We ran r2SCAN+rVV10 on monoclinic VHf$_2$S$_2$Se$_4$ (C2, no. 5) (same cell size and shape as SnHf$_2$S$_2$Se$_4$) and found that its mean distance to the closest neighbouring atom is 2.538 Å and its average of the 6 shortest interatomic distances from the V site is 2.546 Å. We ran DFT-PBEsol on orthorhombic Au$_2$AgAl (Cmmm, no. 65) (same cell size and shape as Au$_2$AgZn) and found that its mean distance to the closest neighbouring atom is 2.814 Å and its average of the 12 shortest interatomic distances from the Al site is 2.844 Å. When tetragonal LiBGeO$_4$ (I$\bar{4}$, no. 82) (same cell size and shape as LiBSiO$_4$) is calculated with DFT-HSE06, the mean distance to the closest neighbouring atom is 1.567 Å and the average of the 4 shortest interatomic distances from the Ge site is 1.741 Å. When rhombohedral Ti$_3$S$_3$Se$_2$Te (R3, no. 146) (+3.6% strain along [0001], no Poisson relaxation) is calculated with r2SCAN+D3(BJ), the mean distance to the closest neighbouring atom is 2.477 Å, the shortest Ti nearest-neighbour distance is 2.396 Å and the longest Ti–X distance (X = first-shell neighbor) is 2.779 Å. When orthorhombic W$_2$V$_3$ (Fmmm, no. 69) (same cell size and shape as Ta$_2$V$_3$) is calculated with DFT-r2SCAN, the mean distance to the closest neighbouring atom is 2.607 Å and the average of the 14 shortest interatomic distances from the W site is 2.926 Å. We ran DFT-r2SCAN on ScGe2 (Cmcm) (+2% biaxial strain in the (001) plane, other dimensions held) and found that its mean distance to the closest neighbouring atom is 2.704 Å, its shortest Sc nearest-neighbour distance is 2.835 Å and its longest Sc–X distance (X = first-shell neighbor) is 3.131 Å. When AgYAl4 (Immm) (on the lattice of MgYAl4) is calculated with DFT-PBEsol, the mean distance to the closest neighbouring atom is 2.765 Å and the average of the 14 shortest interatomic distances from the Ag site is 3.086 Å. We ran DFT-r2SCAN on LuScAu2O6 (P2/m) (+4.5% biaxial strain in the (100) plane, other dimensions held) and found that its mean distance to the closest neighbouring atom is 2.075 Å, its shortest O nearest-neighbour distance is 1.997 Å and its longest O–X distance (X = first-shell neighbor) is 2.212 Å. When AgC2N3 (Pnma) (+2% biaxial strain in the (001) plane, other dimensions held) is calculated with DFT-r2SCAN, the mean distance to the closest neighbouring atom is 1.338 Å, the shortest C nearest-neighbour distance is 1.167 Å and the longest C–X distance (X = first-shell neighbor) is 1.287 Å. We ran DFT-r2SCAN on Y4NbV3Si4 (I-42m) (on the lattice of Sc4NbV3Si4) and found that its mean distance to the closest neighbouring atom is 2.596 Å and its average of the 5 shortest interatomic distances from the Y site is 2.842 Å. We ran DFT-r2SCAN on WN (Pm-3m) (+2% biaxial strain in the (001) plane, other dimensions held) and found that its mean distance to the closest neighbouring atom is 2.064 Å, its shortest W nearest-neighbour distance is 2.050 Å and its longest W–X distance (X = first-shell neighbor) is 2.091 Å. When Al2B4N3P3 (C222) (+3% uniaxial strain along [100], other dimensions held) is calculated with DFT-r2SCAN, the mean distance to the closest neighbouring atom is 1.784 Å, the shortest P nearest-neighbour distance is 2.043 Å and the longest P–X distance (X = first-shell neighbor) is 2.280 Å. When trigonal SrAl$_2$C$_2$ (P$\bar{3}$m1, no. 164) ((0001) in-plane biaxial strain of +1%, no out-of-plane cell relaxation) is calculated with DFT-r2SCAN, the mean distance to the closest neighbouring atom is 2.256 Å, the shortest C nearest-neighbour distance is 2.106 Å and the longest C–X distance (X = first-shell neighbor) is 2.133 Å. When hexagonal VMo$_3$N$_4$ (P$\bar{6}$m2, no. 187) (+1.2% [0001]/[1$\bar{1}$00] shear strain) is calculated with DFT-r2SCAN, the mean distance to the closest neighbouring atom is 2.105 Å, the shortest Mo nearest-neighbour distance is 2.110 Å and the longest Mo–X distance (X = first-shell neighbor) is 2.241 Å. When CdTe (cadmium telluride) (+4.5% strain along [110], no Poisson relaxation) is calculated with DFT-r2SCAN, the mean distance to the closest neighbouring atom is 2.869 Å, the shortest Cd nearest-neighbour distance is 2.869 Å and the longest Cd–X distance (X = first-shell neighbor) is 2.898 Å. We ran DFT-r2SCAN on tetragonal ordered Mg$_{0.4}$Zn$_{0.6}$Te (I$\bar{4}$m2, no. 119) (+1.5% strain along [110], no Poisson relaxation) and found that its mean distance to the closest neighbouring atom is 2.701 Å, its shortest Zn nearest-neighbour distance is 2.677 Å and its longest Zn–X distance (X = first-shell neighbor) is 2.680 Å. When rhombohedral ordered InP$_{0.25}$Sb$_{0.75}$ (R3m, no. 160) (same cell size and shape as Ga$_4$PSb$_3$) is calculated with DFT-r2SCAN, the mean distance to the closest neighbouring atom is 2.559 Å and the average of the 4 shortest interatomic distances from the In site is 2.591 Å. When rhombohedral ordered Mg$_{0.2}$Zn$_{0.8}$S$_{0.8}$Se$_{0.2}$ (R3m, no. 160) ((0001) in-plane biaxial strain of +3%, no out-of-plane cell relaxation) is calculated with DFT-r2SCAN, the mean distance to the closest neighbouring atom is 2.394 Å, the shortest Zn nearest-neighbour distance is 2.362 Å and the longest Zn–X distance (X = first-shell neighbor) is 2.479 Å. We ran HSE06+D3 on BiSeCl (P63mc) (on the lattice of BiSeBr) and found that its mean distance to the closest neighbouring atom is 2.867 Å and its average of the 3 shortest interatomic distances from the Cl site is 2.933 Å. We ran DFT-r2SCAN on monoclinic SrAgO$_2$ (C2/m, no. 12) (+2.4% strain along [001], no Poisson relaxation) and found that its mean distance to the closest neighbouring atom is 2.178 Å, its shortest Ag nearest-neighbour distance is 2.057 Å and its longest Ag–X distance (X = first-shell neighbor) is 2.098 Å. We ran DFT-HSE06 on monoclinic ordered Mg$_{0.25}$Zn$_{0.75}$Te$_{0.25}$Se$_{0.75}$ (Pm, no. 6) (same cell size and shape as CdZn$_3$TeSe$_3$) and found that its mean distance to the closest neighbouring atom is 2.528 Å and its average of the 4 shortest interatomic distances from the Mg site is 2.628 Å. When rhombohedral Zr$_2$C (dizirconium carbide) (R$\bar{3}$m, no. 166) is calculated with DFT-r2SCAN (remark: doubtful: two programs disagree under PBEsol), the mean distance to the closest neighbouring atom is 2.300 Å. We ran DFT-r2SCAN on Ti6Nb3NiPd2 (Cmmm) (+1.12% shear strain between [100] and [001]) and found that its mean distance to the closest neighbouring atom is 2.714 Å, its shortest Ni nearest-neighbour distance is 2.696 Å and its longest Ni–X distance (X = first-shell neighbor) is 2.739 Å. When trigonal Ga$_2$BP$_3$ (P3m1, no. 156) ((0001) in-plane biaxial strain of -2.25%, no out-of-plane cell relaxation) is calculated with DFT-r2SCAN, the mean distance to the closest neighbouring atom is 2.136 Å, the shortest P nearest-neighbour distance is 1.952 Å and the longest P–X distance (X = first-shell neighbor) is 2.328 Å. When rhombohedral CaB$_2$SiO$_6$ (R$\bar{3}$, no. 148) ((11$\bar{2}$0) in-plane biaxial strain of +2%, no out-of-plane cell relaxation) is calculated with DFT-r2SCAN, the mean distance to the closest neighbouring atom is 1.524 Å, the shortest Si nearest-neighbour distance is 1.790 Å and the longest Si–X distance (X = first-shell neighbor) is 1.818 Å. When tetragonal V$_2$WIn (P4/mmm, no. 123) (same cell size and shape as Ti$_2$WIn) is calculated with DFT-PBEsol, the mean distance to the closest neighbouring atom is 2.725 Å and the average of the 9 shortest interatomic distances from the V site is 2.795 Å. When orthorhombic In$_3$GaAl$_2$As$_6$ (Pmm2, no. 25) (same cell size and shape as In$_3$GaAl$_2$Sb$_6$) is calculated with DFT-r2SCAN, the mean distance to the closest neighbouring atom is 2.717 Å and the average of the 4 shortest interatomic distances from the As site is 2.755 Å. When rhombohedral NiZrF$_6$ (R$\bar{3}$m, no. 166) (same cell size and shape as PdZrF$_6$) is calculated with DFT-PBEsol (remark: doubtful), the mean distance to the closest neighbouring atom is 2.046 Å and the average of the 6 shortest interatomic distances from the Ni site is 2.075 Å. We ran DFT-r2SCAN on cubic SrSiF$_6$ (strontium fluorosilicate) (Fm$\bar{3}$m, no. 225) (same cell size and shape as SrTiF$_6$) and found that its mean distance to the closest neighbouring atom is 1.821 Å and its average of the 6 shortest interatomic distances from the Si site is 1.714 Å. We ran DFT-r2SCAN on cubic CdPdNiIn (F$\bar{4}$3m, no. 216) (same cell size and shape as MgPdNiIn) and found that its mean distance to the closest neighbouring atom is 2.724 Å and its average of the 8 shortest interatomic distances from the Cd site is 2.724 Å. We ran r2SCAN+D3(BJ) on rhombohedral VS$_2$ (vanadium disulfide) (R3m, no. 160) (-3.6% strain along [1$\bar{1}$00], no Poisson relaxation) and found that its mean distance to the closest neighbouring atom is 2.318 Å, its shortest S nearest-neighbour distance is 2.317 Å and its longest S–X distance (X = first-shell neighbor) is 2.343 Å. When wurtzite BP (P63mc) (+1.6% uniaxial strain along [0001], other dimensions held) is calculated with DFT-r2SCAN, the mean distance to the closest neighbouring atom is 1.962 Å, the shortest B nearest-neighbour distance is 1.962 Å and the longest B–X distance (X = first-shell neighbor) is 2.007 Å.